First-principles data

compound  symmetry  theory  result
Ba3Ac2PuN6  C2/m  r2SCAN shifted to the HSE06 gap  refractive index in the long-wavelength limit 2.92; ion-clamped dielectric constant 8.54; n(589 nm) 3.09; long-wavelength Δn 0.145; birefringence at 589 nm 0.550; absorption threshold for vertical transitions at α = 1 μm⁻¹ 1.01 eV
(H3O)CF3SO3  P21/c  r2SCAN+rVV10 shifted to the HSE06 gap  refractive index in the long-wavelength limit 1.49; ion-clamped dielectric constant 2.22; n(589 nm) 1.50; long-wavelength Δn 0.056; birefringence at 589 nm 0.057; reciprocal dispersive power 86
α-V$_2$Zn$_2$O$_7$  C2/c, No. 15  r2SCAN shifted to the HSE06 gap  refractive index in the long-wavelength limit 2.05; ion-clamped dielectric constant 4.19; n(589 nm) 2.12; long-wavelength Δn 0.124; birefringence at 589 nm 0.136; reciprocal dispersive power 20
CH$_3$LiO$_3$  Pna2$_1$, No. 33  r2SCAN+rVV10 shifted to the HSE06 gap  refractive index in the long-wavelength limit 1.49; ion-clamped dielectric constant 2.22; n(589 nm) 1.50; long-wavelength Δn 0.175; birefringence at 589 nm 0.183; reciprocal dispersive power 64